Simulation summary

Sc4BBr3Cl2 [C2/m] / r2SCAN meta-GGA / ΔE_f -1.70 eV atom⁻¹